Relaxed structures from a DFT study of these cases:
- an O vacancy with added Cl near the interface of amorphous HfO2 on amorphous Al2O3
- an O vacancy near the interface of amorphous HfO2 on amorphous Al2O3

They can include metastable forms and reference structures, such as a clean host or a free molecule. Learned potentials proposed many of the starting structures, and made any amorphous part.

A periodic cell (Al52ClHf40O157, charge +2, net moment 1 μB), relaxed in HSE06:
250
Lattice="11 0 0 0 11 0 0 0 23.3476" pbc="T T T"
Al 3.299 7.169 0.028
O 0.75 4.517 0.149
Hf 0.051 6.553 0.241
Hf 1.184 9.493 0.333
Hf 4.689 2.303 0.428
O 9.673 3.083 0.517
O 3.764 5.46 0.524
O 2.418 0.164 0.552
O 7.106 7.247 0.653
Hf 8.166 1.844 0.797
Hf 4.506 9.999 0.978
O 10.046 8.226 1.143
Hf 8.059 8.94 1.06
O 1.736 7.606 1.191
O 4.406 7.838 1.337
O 8.574 10.979 1.469
O 7.482 4.978 1.589
O 0.975 1.926 1.676
Hf 5.375 5.821 1.815
O 6.312 9.819 1.79
O 5.074 3.751 1.94
O 4.416 1.144 2.003
O 10.192 5.641 2.02
Hf 0.057 3.752 2.114
O 0.89 9.849 2.356
O 7.087 1.766 2.64
Hf 2.351 0.709 2.733
O 3.455 9.927 2.704
O 1.671 4.395 2.954
Hf 2.902 8.001 3.097
Hf 10.67 8.321 3.121
O 8.447 9.024 3.149
Hf 8.455 5.272 3.318
O 3.922 6.286 3.309
Hf 7.383 10.871 3.338
O 9.543 3.485 3.525
O 6.6 6.447 3.505
Hf 5.291 2.606 3.635
O 1.184 7.173 3.714
O 3.474 1.817 4.111
O 9.442 6.976 4.178
O 7.085 3.968 4.337
O 1.273 0.809 4.431
O 8.962 0.527 4.466
O 4.518 4.232 4.533
Hf 2.617 5.097 4.478
Hf 7.494 7.941 4.724
O 6.348 9.723 4.707
Hf 8.389 2.478 5
O 10.792 9.121 4.984
O 3.246 8.369 5.062
O 6.451 1.56 5.162
Hf 10.765 0.083 5.451
O 1.877 3.487 5.487
Hf 5.801 5.529 5.501
O 7.817 6.022 5.681
O 5.782 7.536 5.871
Hf 2.624 1.599 6.039
O 1.467 6.051 6.016
Hf 4.681 9.27 6.024
O 4.167 0.226 6.069
O 10.299 2.024 6.128
O 10.165 5.144 6.139
Hf 10.607 7.212 6.073
O 8.56 8.637 6.224
O 3.934 5.594 6.613
O 1.391 0.039 6.84
O 4.309 2.781 6.799
O 8.211 3.183 6.865
Hf 0.767 4.189 6.979
Hf 5.635 1.254 7.184
O 0.986 8.176 7.34
O 6.361 4.973 7.42
Hf 8.478 5.122 7.404
O 9.895 10.625 7.417
O 7.711 0.838 7.533
Hf 2.694 6.943 7.534
Hf 7.916 9.846 7.598
O 5.876 10.132 7.677
O 1.732 2.522 7.83
O 9.6 6.98 7.838
O 3.726 8.693 7.895
Hf 9.455 1.761 8.005
Hf 4.71 4.176 8.217
O 10.227 3.759 8.328
Hf 0.648 9.921 8.345
O 1.605 5.404 8.431
O 3.861 0.865 8.623
O 5.87 2.543 8.83
O 4.04 6.008 9.232
O 0.029 0.852 9.354
O 8.386 9.249 9.395
Hf 4.281 10.066 9.438
O 8.52 5.429 9.479
Hf 2.147 1.658 9.62
O 2.095 10.373 9.711
O 3.507 3.489 9.839
O 8.932 2.234 9.917
Hf 9.43 7.353 9.85
O 0.025 8.651 9.926
O 5.753 8.55 10.031
Hf 9.805 4.058 10.254
Hf 2.33 5.21 10.296
O 5.862 0.111 10.4
O 2.283 7.269 10.379
O 0.987 3.687 10.467
Hf 5.327 2.078 10.76
Cl 6.209 4.528 10.799
Hf 4.436 7.333 10.863
O 10.543 5.982 10.953
Hf 7.222 9.68 11.069
O 3.552 1.26 11.171
Hf 10.152 0.937 11.284
O 3.628 9.146 11.257
O 8.249 7.777 11.445
Hf 1.498 8.983 11.408
O 8.277 0.288 11.737
O 1.175 1.458 11.66
O 10.116 2.955 11.998
O 3.431 5.754 12.137
O 10.914 10.154 12.087
Al 0.877 3.204 12.215
O 5.771 6.775 12.34
O 6.498 2.03 12.46
Al 2.682 1.165 12.736
Al 10.714 6.178 12.701
O 4.659 3.257 12.848
Al 5.136 5.123 12.839
O 1.011 7.444 12.853
O 0.823 4.835 13.03
Al 7.369 7.332 12.957
O 6.926 9.157 13.007
O 2.065 10.409 13.237
Al 8.046 1.375 13.268
O 9.004 6.004 13.334
O 2.199 2.865 13.381
O 4.183 0.641 13.63
O 9.832 0.878 13.578
Al 2.514 6.635 13.566
O 6.576 4.602 13.92
Al 0.27 10.708 13.856
Al 5.476 1.775 13.973
O 3.477 8.107 13.953
O 8.605 2.867 14.198
Al 8.291 4.581 14.209
Al 3.573 10 14.253
O 6.896 0.611 14.444
O 4.496 5.702 14.476
Al 6.777 9.86 14.624
Al 1.55 4.078 14.689
O 6.81 7.27 14.747
O 0.826 1.192 14.913
Al 10.193 2.165 14.883
Al 4.896 7.5 14.942
O 2.016 5.817 15.072
O 5.144 9.437 15.174
O 10.723 9.678 15.186
O 10.815 3.87 15.278
Al 5.479 4.51 15.332
O 5.259 2.738 15.52
O 8.118 9.294 15.652
O 3.09 10.81 15.784
O 8.426 5.171 15.891
Al 2.175 1.333 16.041
O 2.382 3.176 15.995
Al 8.145 7.471 15.967
O 9.92 7.132 16.137
O 9.58 1.27 16.278
Al 10.239 5.221 16.45
Al 9.279 10.468 16.383
Al 0.03 8.494 16.475
O 4.272 7.249 16.597
Al 2.324 6.285 16.805
O 5.888 4.928 16.993
O 1.603 7.947 17.126
Al 4.271 10.318 17.066
Al 5.546 2.307 17.262
O 0.729 5.549 17.328
Al 7.656 4.704 17.447
O 7.255 2.877 17.455
O 7.327 7.173 17.511
O 5.373 0.627 17.558
Al 8.542 1.702 17.609
O 10.342 9.729 17.616
O 8.022 0.036 17.656
O 2.539 1.531 17.74
Al 2.567 3.367 17.783
Al 5.554 7.564 17.779
O 3.194 5.15 17.892
O 5.456 9.274 17.936
O 9.61 4.426 17.98
O 2.901 10.076 18.224
O 4.42 3.144 18.439
Al 4.885 4.958 18.513
Al 6.716 10.358 18.616
Al 2.065 8.657 18.696
O 1.176 3.533 18.917
Al 0.198 5.035 19.01
O 9.177 2.087 19.174
O 7.647 5.176 19.161
O 5.274 6.581 19.18
Al 10.668 10.396 19.235
Al 2.657 0.517 19.275
Al 7.963 7.06 19.305
O 0.831 0.661 19.532
O 9.672 7.01 19.537
O 7.522 8.943 19.461
Al 8.843 3.875 19.644
O 0.654 9.017 19.686
O 3.032 7.937 19.949
O 1.093 6.285 19.952
O 6.676 0.463 20.116
Al 0.968 2.325 20.197
O 2.724 2.008 20.297
O 5.337 4.45 20.294
Al 3.951 3.221 20.425
O 9.434 10.788 20.397
Al 8.258 1.285 20.534
Al 10.982 7.588 20.47
O 3.764 10.663 20.54
O 10.316 4.246 20.558
Al 2.669 6.333 20.789
O 7.843 3.057 20.881
Al 5.713 6.126 20.993
O 7.218 7.067 21.012
O 2.958 4.554 21.122
Al 3.955 8.907 21.149
Al 7.206 8.813 21.177
Al 5.264 0.326 21.271
O 5.049 2.274 21.454
Al 6.385 3.513 21.65
O 5.621 9.414 21.581
O 4.3 6.988 21.72
O 0.472 2.415 21.917
Al 9.542 10.643 22.138
O 0.084 8.105 22.184
O 8.486 1.029 22.313
Al 10.386 3.875 22.356
O 6.402 5.127 22.409
O 1.927 6.358 22.44
O 8.368 9.334 22.425
O 9.445 5.546 22.725
O 3.096 8.978 22.79
Al 2.504 4.576 22.903
O 0.08 10.961 22.893
O 5.157 0.413 23.047
O 2.816 2.812 23.236
Al 1.342 1.554 23.282
O 6.624 2.742 23.304
Al 7.784 5.74 23.334

A periodic cell (Al52ClHf40O157, charge +2, net moment 1 μB), relaxed in HSE06:
250
Lattice="11 0 0 0 11 0 0 0 23.3476" pbc="T T T"
Al 3.313 7.159 0.031
O 0.751 4.517 0.137
Hf 0.059 6.558 0.2
Hf 4.691 2.309 0.444
Hf 1.171 9.498 0.361
O 2.405 0.171 0.54
O 9.674 3.094 0.523
O 3.769 5.451 0.533
O 7.116 7.248 0.637
Hf 8.171 1.85 0.807
Hf 4.529 9.997 0.952
O 10.08 8.236 1.121
Hf 8.093 8.927 1.069
O 1.699 7.593 1.229
O 4.419 7.814 1.338
O 8.567 10.972 1.44
O 7.514 4.982 1.588
O 0.974 1.932 1.671
Hf 5.408 5.811 1.813
O 6.318 9.794 1.791
O 4.44 1.133 1.995
O 5.097 3.749 1.96
O 10.276 5.72 2.045
Hf 0.094 3.771 2.108
O 0.898 9.803 2.378
O 3.461 9.925 2.64
Hf 2.358 0.698 2.715
O 7.125 1.764 2.669
O 1.705 4.364 2.981
Hf 2.996 7.988 3.087
Hf 10.8 8.114 3.076
O 8.465 8.996 3.132
Hf 8.462 5.263 3.339
Hf 7.388 10.841 3.322
O 4.019 6.277 3.359
O 9.564 3.486 3.491
O 6.648 6.479 3.482
Hf 5.3 2.611 3.671
O 1.35 7.024 3.763
O 3.476 1.794 4.089
O 9.497 6.944 4.187
O 7.098 3.959 4.306
O 8.983 0.466 4.421
O 1.281 0.781 4.406
Hf 2.591 5.152 4.509
O 4.497 4.22 4.567
Hf 7.569 7.953 4.729
O 6.457 9.742 4.785
Hf 8.421 2.424 4.941
O 10.876 9.003 4.923
O 3.327 8.468 4.979
O 6.471 1.566 5.178
Hf 5.788 5.575 5.427
Hf 10.782 10.978 5.381
O 1.913 3.501 5.514
O 7.857 5.994 5.614
O 5.878 7.567 5.882
Hf 2.63 1.536 6
O 10.301 1.931 6.048
O 4.209 0.2 6.052
O 10.21 5.109 6.131
Hf 10.597 7.166 6.115
Hf 4.715 9.248 6.077
O 1.465 6.047 6.161
O 8.665 8.556 6.27
O 4 5.746 6.61
O 4.269 2.696 6.736
O 8.277 3.127 6.814
O 1.421 10.917 6.777
Hf 0.864 4.16 7.05
Hf 5.649 1.255 7.218
O 6.354 4.855 7.25
Hf 8.46 5.047 7.294
O 0.954 8.13 7.421
O 9.922 10.594 7.358
O 7.752 0.835 7.56
Hf 7.932 9.848 7.565
Hf 2.641 6.945 7.729
O 5.911 10.145 7.705
O 1.62 2.356 7.779
Hf 9.531 1.735 7.949
O 9.616 6.859 7.915
O 3.786 8.657 7.921
Hf 4.618 4.194 8.046
O 10.244 3.801 8.335
Hf 0.658 9.931 8.324
O 2.204 5.001 8.375
O 3.862 0.793 8.564
O 5.876 2.634 8.833
O 0.038 0.77 9.341
O 8.397 5.476 9.389
O 8.414 9.314 9.382
O 4.59 5.672 9.538
Hf 4.31 10.081 9.492
Hf 2.183 1.573 9.574
O 3.534 3.201 9.61
O 2.103 10.36 9.711
O 9.046 2.191 9.875
O 2.521 7.014 9.882
Hf 9.418 7.434 9.871
O 0.069 8.615 9.966
O 5.794 8.612 10.037
Hf 9.8 4.075 10.273
O 5.844 0.154 10.425
O 1.052 3.879 10.546
Hf 2.791 4.933 10.451
Hf 5.267 2.253 10.775
Hf 4.523 7.309 10.774
O 10.332 6.003 11.002
Cl 7.393 4.336 11.1
Hf 7.217 9.771 11.066
O 3.583 1.222 11.193
O 3.539 9.041 11.229
Hf 10.152 0.997 11.263
O 8.25 7.863 11.449
Hf 1.444 9.057 11.433
O 1.189 1.523 11.61
O 8.258 0.374 11.741
O 4.484 3.944 11.772
O 10.137 2.972 11.984
O 10.911 10.207 12.088
Al 0.872 3.277 12.223
O 3.317 6.106 12.194
O 5.847 6.667 12.211
O 6.34 2.049 12.605
Al 2.665 1.225 12.729
Al 10.62 6.21 12.717
Al 5.024 5.22 12.848
O 0.926 7.502 12.787
Al 7.357 7.343 12.925
O 6.848 9.165 12.982
O 0.711 4.878 13.11
O 2.037 10.463 13.232
Al 7.996 1.414 13.251
O 2.173 2.924 13.39
O 8.896 6.103 13.393
O 9.81 0.923 13.573
Al 2.406 6.773 13.602
O 4.126 0.701 13.701
O 6.431 4.566 13.916
Al 0.239 10.765 13.876
Al 5.545 1.6 14.13
O 3.389 8.195 14.07
O 8.557 2.911 14.177
Al 8.162 4.613 14.173
Al 3.51 10.049 14.297
O 6.957 0.539 14.499
O 4.424 5.741 14.5
Al 6.768 9.776 14.639
Al 1.491 4.13 14.704
O 6.717 7.318 14.73
O 0.792 1.23 14.93
Al 10.147 2.198 14.884
Al 4.821 7.543 15.003
O 1.946 5.888 15.091
O 5.109 9.493 15.228
O 10.701 9.691 15.175
O 10.77 3.878 15.321
Al 5.388 4.519 15.348
O 5.199 2.732 15.509
O 8.117 9.238 15.655
O 3.032 10.836 15.819
O 8.339 5.223 15.866
Al 8.11 7.402 15.943
O 2.35 3.229 16.007
Al 2.143 1.376 16.051
O 9.9 7.124 16.133
O 9.521 1.275 16.257
Al 9.236 10.468 16.367
Al 10.193 5.232 16.45
Al 10.99 8.506 16.475
O 4.247 7.279 16.652
Al 2.254 6.3 16.835
O 5.828 4.92 17.001
O 1.563 7.966 17.139
Al 4.261 10.323 17.062
Al 5.492 2.333 17.28
O 7.207 2.884 17.439
Al 7.61 4.713 17.443
O 0.673 5.56 17.354
O 5.328 0.655 17.539
O 7.3 7.158 17.513
O 7.982 0.029 17.64
Al 8.491 1.701 17.594
O 10.306 9.747 17.607
O 2.496 1.566 17.751
Al 2.514 3.399 17.801
Al 5.543 7.584 17.812
O 3.15 5.179 17.913
O 9.536 4.426 17.953
O 5.447 9.294 17.968
O 2.895 10.09 18.234
O 4.375 3.169 18.456
Al 4.843 4.979 18.532
Al 6.724 10.339 18.641
Al 2.05 8.677 18.7
O 1.126 3.556 18.932
Al 0.139 5.065 19.034
O 9.136 2.083 19.155
O 7.603 5.172 19.164
O 5.254 6.593 19.202
Al 10.645 10.41 19.224
Al 2.641 0.532 19.276
Al 7.958 7.04 19.308
O 0.813 0.667 19.532
O 9.677 6.951 19.512
O 7.532 8.924 19.473
Al 8.801 3.866 19.631
O 0.62 9.021 19.665
O 1.08 6.284 19.973
O 3.006 7.95 19.961
O 6.665 0.456 20.115
Al 0.948 2.331 20.196
O 2.702 2.017 20.301
O 5.316 4.457 20.306
Al 3.932 3.226 20.434
O 9.418 10.795 20.395
Al 8.242 1.286 20.536
Al 10.966 7.592 20.453
O 10.266 4.245 20.554
O 3.745 10.671 20.554
Al 2.658 6.34 20.795
O 7.811 3.05 20.87
Al 5.707 6.124 21.004
O 7.221 7.055 21.02
O 2.942 4.56 21.127
Al 7.201 8.801 21.192
Al 3.938 8.914 21.159
Al 5.251 0.335 21.269
O 5.036 2.275 21.452
O 5.611 9.41 21.582
Al 6.368 3.511 21.658
O 4.294 6.99 21.723
O 0.456 2.418 21.913
Al 9.533 10.65 22.14
O 0.076 8.103 22.159
O 8.486 1.044 22.311
Al 10.372 3.871 22.355
O 6.393 5.125 22.421
O 8.37 9.332 22.421
O 1.937 6.368 22.454
O 9.444 5.54 22.726
O 3.092 8.966 22.812
Al 2.507 4.574 22.909
O 0.072 10.959 22.896
O 5.169 0.425 23.041
O 2.816 2.812 23.237
Al 1.333 1.555 23.277
O 6.624 2.74 23.309
Al 7.788 5.741 23.329

A periodic cell (Al52ClHf40O157, charge +1), relaxed in HSE06:
250
Lattice="11 0 0 0 11 0 0 0 23.3476" pbc="T T T"
Al 7.756 5.745 -0.001
O 0.743 4.551 0.143
Hf 0.013 6.578 0.263
Hf 1.159 9.566 0.36
O 2.386 0.213 0.476
Hf 4.687 2.294 0.459
O 9.659 3.097 0.539
O 3.841 5.45 0.515
O 6.973 7.224 0.633
Hf 8.141 1.855 0.79
Hf 4.465 10.036 1.002
O 9.831 8.105 1.136
Hf 7.961 8.929 1.063
O 4.345 7.823 1.394
O 8.495 10.97 1.386
O 1.379 7.714 1.452
O 7.485 4.99 1.605
O 0.977 1.971 1.655
O 6.235 9.805 1.843
Hf 5.418 5.802 1.87
O 4.367 1.07 1.975
O 5.073 3.724 1.978
O 10.22 5.644 2.045
Hf 0.063 3.776 2.147
O 0.644 10.029 2.277
O 7.036 1.765 2.585
O 3.23 9.893 2.588
Hf 2.312 0.752 2.718
O 1.673 4.402 3.02
Hf 10.732 8.278 3.003
O 8.445 9.075 3.118
Hf 2.92 7.953 3.156
Hf 8.479 5.299 3.36
O 3.945 6.253 3.353
Hf 7.375 10.893 3.352
O 9.561 3.499 3.533
O 6.616 6.486 3.486
Hf 5.333 2.621 3.704
O 1.223 7.144 3.947
O 3.5 1.819 4.092
O 9.495 7.023 4.12
O 7.11 3.96 4.325
O 9.005 0.532 4.399
O 1.303 0.829 4.427
O 4.552 4.245 4.591
Hf 2.649 5.072 4.557
Hf 7.58 7.997 4.709
O 6.36 9.746 4.688
O 10.862 9.092 4.91
Hf 8.45 2.465 5.013
O 3.373 8.499 4.979
O 6.524 1.541 5.133
Hf 10.791 0.037 5.401
Hf 5.86 5.586 5.477
O 7.921 6.024 5.538
O 1.955 3.477 5.565
O 5.907 7.571 5.894
Hf 2.68 1.544 6.041
Hf 10.924 7.184 5.952
O 4.251 0.221 6.076
O 10.35 1.971 6.065
O 10.368 5.144 6.09
Hf 4.77 9.27 6.082
O 1.651 6.017 6.194
O 8.553 8.759 6.194
O 4.108 5.706 6.703
O 4.37 2.731 6.758
O 8.378 3.231 6.839
O 1.466 10.95 6.768
Hf 0.931 4.171 7.135
Hf 5.695 1.259 7.258
O 6.51 4.916 7.271
Hf 8.635 5.199 7.258
O 1.169 8.18 7.349
O 9.992 10.635 7.396
O 7.819 0.897 7.461
Hf 7.997 9.914 7.606
O 9.793 7.058 7.71
O 5.975 10.174 7.712
O 1.702 2.371 7.814
Hf 2.767 6.937 7.818
Hf 9.593 1.781 7.966
O 3.882 8.674 7.962
Hf 4.825 4.201 8.095
Hf 0.733 9.936 8.321
O 10.297 3.822 8.405
O 2.137 5.07 8.488
O 3.942 0.83 8.611
O 6.022 2.612 8.847
O 8.473 5.606 9.251
O 0.089 0.83 9.361
O 8.488 9.304 9.403
O 4.621 5.738 9.518
Hf 4.345 10.106 9.519
O 3.712 3.234 9.576
Hf 2.213 1.677 9.667
O 2.141 10.392 9.727
Hf 9.461 7.37 9.754
O 8.976 2.144 9.86
O 0.146 8.585 9.899
O 2.579 7.079 9.959
O 5.833 8.625 10.069
Hf 9.489 4.095 10.255
O 5.889 0.151 10.458
Hf 2.897 4.906 10.487
O 1.401 3.591 10.553
Hf 5.34 2.242 10.802
Hf 4.548 7.344 10.822
O 10.384 5.903 10.925
Hf 7.289 9.734 11.062
O 3.595 1.289 11.247
Hf 10.167 0.999 11.255
Cl 7.295 4.158 11.283
O 3.582 9.085 11.277
O 8.323 7.809 11.405
Hf 1.464 9.031 11.399
O 1.163 1.424 11.732
O 8.274 0.368 11.755
O 4.478 3.941 11.799
O 10.184 3.02 11.892
O 10.904 10.159 12.064
Al 0.917 3.236 12.206
O 3.359 6.107 12.223
O 5.881 6.647 12.235
Al 10.639 6.154 12.64
O 6.301 1.952 12.675
Al 2.667 1.189 12.778
O 0.918 7.466 12.753
Al 5.048 5.205 12.872
Al 7.425 7.303 12.885
O 6.949 9.121 12.977
O 0.774 4.859 13.066
Al 7.984 1.372 13.268
O 2.03 10.413 13.27
O 2.179 2.888 13.438
O 8.919 6.043 13.355
O 9.832 0.921 13.559
Al 2.375 6.737 13.593
O 4.108 0.648 13.754
Al 0.243 10.736 13.846
O 6.418 4.522 13.968
O 3.355 8.147 14.095
Al 5.539 1.516 14.191
O 8.569 2.878 14.172
Al 8.155 4.573 14.153
Al 3.498 9.994 14.323
O 6.978 0.476 14.546
O 4.421 5.704 14.524
Al 6.786 9.703 14.633
Al 1.504 4.101 14.697
O 6.738 7.293 14.719
Al 10.163 2.176 14.876
O 0.794 1.195 14.951
Al 4.816 7.505 14.992
O 1.927 5.864 15.101
O 5.118 9.429 15.179
O 10.681 9.683 15.17
O 10.779 3.868 15.311
Al 5.362 4.466 15.369
O 5.189 2.674 15.553
O 8.116 9.203 15.691
O 8.34 5.2 15.856
Al 8.11 7.368 15.933
O 3.033 10.796 15.86
O 2.344 3.211 16.028
Al 2.138 1.353 16.064
O 9.899 7.107 16.131
O 9.524 1.269 16.256
Al 10.191 5.216 16.444
Al 9.226 10.461 16.361
Al 10.976 8.5 16.468
O 4.232 7.252 16.649
Al 2.24 6.295 16.836
O 5.806 4.89 17.015
Al 4.212 10.323 17.132
O 1.548 7.965 17.154
Al 5.486 2.317 17.323
Al 7.594 4.722 17.443
O 0.65 5.575 17.38
O 7.202 2.876 17.472
O 7.291 7.117 17.503
O 7.971 0.037 17.634
O 5.318 0.633 17.597
Al 8.5 1.703 17.591
O 10.299 9.745 17.609
O 2.462 1.549 17.773
Al 2.485 3.388 17.817
Al 5.534 7.563 17.794
O 3.119 5.171 17.927
O 9.512 4.424 17.954
O 5.416 9.273 17.963
O 2.853 10.088 18.292
O 4.339 3.153 18.465
Al 4.807 4.966 18.532
Al 6.692 10.351 18.611
Al 2.002 8.668 18.725
O 1.086 3.572 18.937
Al 0.1 5.093 19.058
O 9.161 2.063 19.155
O 7.584 5.172 19.175
O 5.237 6.584 19.187
Al 10.605 10.405 19.234
Al 2.583 0.547 19.314
Al 7.958 7.04 19.29
O 7.529 8.928 19.42
O 9.679 6.925 19.509
O 0.762 0.672 19.559
Al 8.774 3.849 19.622
O 0.575 9.014 19.692
O 2.961 7.956 19.998
O 6.639 0.447 20.105
O 1.04 6.275 20.063
Al 0.874 2.354 20.201
O 2.637 2.047 20.319
O 5.26 4.454 20.303
O 9.369 10.763 20.4
Al 8.22 1.27 20.514
Al 3.873 3.244 20.471
Al 10.925 7.595 20.503
O 10.226 4.227 20.567
O 3.691 10.705 20.588
O 7.74 3.015 20.799
Al 2.624 6.362 20.855
Al 5.734 6.116 20.961
O 7.219 7.084 20.986
Al 7.18 8.827 21.139
O 2.9 4.593 21.179
Al 3.908 8.951 21.153
Al 5.231 0.34 21.271
O 4.99 2.272 21.457
O 5.586 9.423 21.508
Al 6.337 3.501 21.635
O 4.332 6.995 21.693
O 0.435 2.445 21.931
O 0.04 8.114 22.204
Al 9.477 10.644 22.157
O 8.467 1.068 22.287
Al 10.353 3.898 22.384
O 6.435 5.119 22.352
O 8.295 9.34 22.419
O 1.985 6.456 22.574
O 9.415 5.549 22.74
O 3.111 8.953 22.84
O 0.034 10.954 22.858
O 5.174 0.406 23.045
Al 2.506 4.609 22.964
Al 1.34 1.609 23.266
O 2.823 2.846 23.258
O 6.598 2.755 23.285
Al 3.495 7.154 23.312
